Calculated properties

r²SCAN+rVV10 run on CuAlSe2 (110) with an AuSn (10-11) overlayer (remark: this method failed a lab check: work of separation) finished: ideal work of separation = 0.79 J/m^2
r²SCAN+rVV10 run on C2/c Nb2O5(100) on P212121 GeF2(100) finished: ideal work of separation = 0.44 J/m^2, minimum interfacial distance = 1.92 Å, interface dipole = -0.64 eV
r²SCAN+rVV10 run on F-43m YNiSb(100) on Fd-3m Ge(100) finished: ideal work of separation = 1.78 J/m^2, minimum interfacial distance = 2.23 Å, interface dipole = -0.77 eV
r²SCAN+rVV10 run on Ta5Si3 (110) with an Au (111) overlayer finished: ideal work of separation = 3.56 J/m^2, minimum interfacial distance = 2.47 Å, interfacial contact potential = 1.05 eV
r²SCAN+rVV10 run on P63/mmc Re(0001) on P4/nmm Ba2OTe(001) (remark: this method failed a lab check: work of separation) finished: ideal work of separation = 1.10 J/m^2
r²SCAN+rVV10 run on Bi2O2Se (101) with a BaZnO2 (10-10) overlayer finished: ideal work of separation = 1.12 J/m^2, minimum interfacial distance = 2.00 Å, interface dipole = -0.68 eV
r²SCAN+rVV10 run on hexagonal GaN (10-10) with an As2Te3 (100) overlayer finished: ideal work of separation = 0.38 J/m^2, minimum interfacial distance = 2.59 Å, interface dipole = -0.51 eV
r²SCAN+rVV10 run on Fd-3m LaPt2(110) on Fm-3m Tl2PtCl6(110) (remark: this method failed a lab check: work of separation) finished: ideal work of separation = 2.43 J/m^2
r²SCAN+rVV10 run on MgSe (100) with an orthorhombic BaTiO3 (100) overlayer finished: ideal work of separation = 1.01 J/m^2, minimum interfacial distance = 2.64 Å
r²SCAN+rVV10 run on TbMg (100) with a BaNb7O9 (001) overlayer finished: ideal work of separation = 2.40 J/m^2, minimum interfacial distance = 2.26 Å, interfacial contact potential = 0.22 eV
r²SCAN+rVV10 run on P63/mmc K3As(10-10) on Pna21 CdP2(110) finished: ideal work of separation = 0.92 J/m^2, minimum interfacial distance = 2.52 Å, interface dipole = -2.21 eV
r²SCAN+rVV10 run on SrIn2O4 (001) with a Cr2AlC (0001) overlayer (remark: this method failed a lab check: work of separation) finished: ideal work of separation = 2.22 J/m^2
r²SCAN+rVV10 run on KrF2 (101) with a Ni2B (101) overlayer (remark: this method failed a lab check: work of separation) finished: ideal work of separation = 3.15 J/m^2
r²SCAN+rVV10 run on Pm-3m ScPt(111) on I4/mmm Bi2O2Te(101) (remark: this method failed a lab check: work of separation) finished: ideal work of separation = 2.22 J/m^2
r²SCAN+rVV10 run on P6/mmm SrPd5(0001) on Pm-3m LuMg(111) finished: ideal work of separation = 5.67 J/m^2, minimum interfacial distance = 2.64 Å, interfacial contact potential = 2.17 eV
r²SCAN+rVV10 run on Ti3O (10-11) with a Nb4O5 (101) overlayer finished: ideal work of separation = 3.68 J/m^2, minimum interfacial distance = 1.94 Å, interfacial contact potential = 0.58 eV
r²SCAN+rVV10 run on P42/mnm TiO2(110) on F-43m CdTe(110) finished: ideal work of separation = 0.56 J/m^2, minimum interfacial distance = 2.36 Å, interface dipole = 0.09 eV
r²SCAN+rVV10 run on Cr (100) with a NdTe (100) overlayer finished: ideal work of separation = 1.44 J/m^2, minimum interfacial distance = 2.67 Å, interfacial contact potential = -0.53 eV
r²SCAN+rVV10 run on Ni3P (110) with a PtTe2 (0001) overlayer finished: ideal work of separation = 1.21 J/m^2, minimum interfacial distance = 2.44 Å, interfacial contact potential = -0.35 eV
r²SCAN+rVV10 run on Fm-3m PbS(100) on P212121 As2O5(100) finished: ideal work of separation = 0.99 J/m^2, minimum interfacial distance = 2.31 Å, interface dipole = -2.18 eV
r²SCAN+rVV10 run on Ag (001)–B-terminated NbB2 (0001) interface finished: ideal work of separation = 2.45 J/m^2, work of adhesion (limited to the metal's work of cohesion) = 2.45 J/m^2, angle of contact = 27 deg, equilibrium interface separation d_eq = 2.23 Å
r²SCAN+rVV10 run on TiN (001)–ZrO2-terminated BaZrO3 (001) interface (remark: this method failed a lab check: a work of adhesion's change between two substrates) finished: ideal work of separation = 0.90 J/m^2, work of adhesion (limited to the metal's work of cohesion) = 0.90 J/m^2, angle of contact = 120 deg
r²SCAN+rVV10 run on P4/mcc TaTe4(100) on Pnma YCuS2(100) (remark: this method failed a lab check: work of separation) finished: ideal work of separation = 0.46 J/m^2
r²SCAN+rVV10 run on Na(110) on LaAlO3(11−20) (rhombohedral perovskite structure) (remark: this method failed a lab check: a work of adhesion's change between two substrates) finished: ideal work of separation = 0.58 J/m^2, work of adhesion (limited to the metal's work of cohesion) = 0.53 J/m^2, angle of contact = 0 deg
r²SCAN+rVV10 run on Cu(111) on NaCl(110) (rock salt structure) (remark: this method failed a lab check: a work of adhesion's change between two substrates) finished: ideal work of separation = 0.53 J/m^2, work of adhesion (limited to the metal's work of cohesion) = 0.53 J/m^2, angle of contact = 136 deg
r²SCAN+rVV10 run on Ba2HfS4 (001) with a LaSe (100) overlayer (remark: this method failed a lab check: work of separation) finished: ideal work of separation = 0.72 J/m^2
r²SCAN+rVV10 run on BaMg2Bi2 (10-11) with a PbBr2 (100) overlayer finished: ideal work of separation = 0.54 J/m^2, minimum interfacial distance = 2.54 Å, interface dipole = 1.20 eV
r²SCAN+rVV10 run on ZrTe5 (010) with a TiW (111) [bcc (111)] overlayer finished: ideal work of separation = 2.45 J/m^2, minimum interfacial distance = 2.69 Å, interfacial contact potential = -1.05 eV
r²SCAN+rVV10 run on P-3m1 PdTe2(0001) on Cmc21 Cs2S3(110) (remark: this method failed a lab check: work of separation) finished: ideal work of separation = 0.30 J/m^2
r²SCAN+rVV10 run on BeO (10-10) with a Rh2P (100) overlayer (remark: this method failed a lab check: work of separation) finished: ideal work of separation = 1.55 J/m^2
r²SCAN+rVV10 run on TiP2S6 (100) with an Al (100) overlayer (remark: this method failed a lab check: work of separation) finished: ideal work of separation = 0.92 J/m^2
r²SCAN+rVV10 run on Im-3m V(100) on Cmc21 Ag2GeS3(110) (remark: this method failed a lab check: work of separation) finished: ideal work of separation = 3.91 J/m^2